DFT results

With HSE06, we obtain for CuNbWO6 (P-42_1m, no. 113) a calculated direct gap Eg^dir of 1.68 eV.

Calculations on LiW3Si6 (P4/nmm, no. 129) with r2SCAN+rVV10 yield an average volume per atom of 13.7 A^3/atom.

With r2SCAN+rVV10, we obtain for Sr3TaF11 (P2_1/c, no. 14) a magnetic moment of 0.00 μ_B/atom.

Calculations on CaYFeNbO6 (P2_1, no. 4) with r2SCAN yield a largest site-resolved magnetic moment of 3.40 Bohr magnetons, a magnetic polarization J of 0.00 T and an E(lowest non-FM order) − E(FM) of -5 meV per magnetic atom.

With r2SCAN+rVV10, we obtain for Nb3Ir4Al2Sb3 (P-43m, no. 215) a magnetic moment of 0.00 μ_B/atom.

Calculations on H_i in CuBS2 (P2_1/c, no. 14) with r2SCAN+rVV10, against HSE06's band edges yield a depth of the defect's deepest level from the nearer band edge of 0.52 eV, a depth of the donor charge transition level from the CBM of 1.24 eV and an acceptor ionization energy of 0.52 eV.

Calculations on the (001) surface of Ni28Pt4Ge30BAs (P1) (no spin) with r2SCAN yield a surface energy γ of 1.18 J/m².

Calculations on Ga4As2O9 (Cccm, no. 66) with r2SCAN yield a formation enthalpy of -1.74 eV atom⁻¹.

With r2SCAN+U, we obtain for CaCu3O4 (Pm-3n, no. 223) an average volume per atom of 10.7 A^3/atom.

Calculations on VCoPt2 (I4/mmm, no. 139) with r2SCAN yield a formation enthalpy of -0.45 eV atom⁻¹.

With rev-vdW-DF2, we obtain for Ta6RhS2 (I4/mmm) an average volume per atom of 16.9 A^3/atom.

Calculations on the (110) surface of Pt4CuAg3 (P2/m) with r2SCAN+rVV10 yield a surface energy γ of 1.92 J/m².